DFT results

acetic acid adsorbed on bare TiN(111), ending in Ti, adsorbed as the whole molecule, 1.08 per square nanometre by r²SCAN+rVV10 (remark: the slab's magnetism is unchecked; the slab's magnetism is probably much exaggerated; at best metastable, as a reacted form is lower in r2SCAN+rVV10) -> net Bader charge of the adsorbate -1.30 e, adsorption-induced work function change -0.90 eV, unsigned net spin moment of the adsorbate by Hirshfeld population analysis 0.07 μ_B
gas-phase reaction Sr(NH2)2 → Sr(NH2) + NH2 by r²SCAN-D4//PBE0-D3(BJ) (remark: not checked against measurements) -> bond dissociation energy at 298 K (as an enthalpy) 290.3 kJ/mol
a-InGaZnO (In:Ga:Zn = 1:3:6), Ga atom (neighbours O at 1.85, 1.88, 1.92, 1.98 and 2.04 Å; nearest metal Zn at 2.78 Å; 4.06 Å from the defect) at an O vacancy (charge +1; the missing O was bonded to 2 Ga and 1 Zn; nearest metals Ga at 1.7 Å, Ga at 1.8 Å, Zn at 2.6 Å, Zn at 3.2 Å and Ga at 3.3 Å) by r2SCAN meta-GGA (remark: a learned potential made the glass; this form is never the stable one in HSE06) -> l = 0 component of the spin population in the atom's PAW augmentation sphere -0.001 electrons, p-electron spin moment of the atom within its PAW sphere -0.001 electrons, on-site d spin population (PAW sphere) 0.000 electrons
N2H4* → NH2NH* + H* on Ru(0001) by harmonic transition-state theory on RPBE//rev-vdW-DF2 -> log₁₀ of the forward rate constant k_f (s⁻¹) at 200 °C 5.7, log₁₀ of the forward rate constant k_f (s⁻¹) at 300 °C 7.1, log₁₀ of the forward rate constant k_f (s⁻¹) at 400 °C 8.0, base-10 logarithm of the per-site reverse rate constant in s⁻¹ at 300 °C and unit coverages 1.1, common logarithm of the reaction probability per molecule striking the surface from the gas at 300 °C -3.7
a 4-atom Rh cluster on bare monoclinic HfO2(-111), lowest form found, unreacted with the surface by r²SCAN+rVV10 (remark: this method missed its lab check; rests on an intact structure that is metastable against reacting with the surface) -> binding energy per atom relative to isolated adatoms (positive = bound) 1.04 eV, detachment energy of one atom to an isolated adatom 1.65 eV
4H-SiC (P63mc), Mg on Si's site, in its lowest form at each charge by r2SCAN meta-GGA (remark: not checked against measurements) -> relaxation volume of the defect with charge 0 7.4 Å3, slope of the defect formation energy versus biaxial strain in the (001) plane (tensile positive) for charge state 0 -146 meV/%, strain derivative of the defect formation energy under uniaxial tension along [100], charge state 0 -59 meV/%
SiI3OH/t-WSi2(112) (Si-terminated) by optB88-vdW//rev-vdW-DF2 (remark: the same calculation in rev-vdW-DF2 missed its lab check) -> adsorbate binding energy (negative = attractive) -0.91 eV, energy of formation from H2O(g), SiH4(g), HI(g) and H2(g) -3.81 eV
defect-free In–O bond near the amorphous Al2O3/bixbyite In2O3(001) heterointerface, 0.6 Å into the bixbyite In2O3 from interface 2, total charge 0, reaction: In-O + H2 → In-H + H-O by r2SCAN meta-GGA (remark: one path at one site in one model; the end is hardly a minimum; not checked against measurements) -> barrier height for the reverse reaction 0.02 eV, reaction energy, ΔE 1.34 eV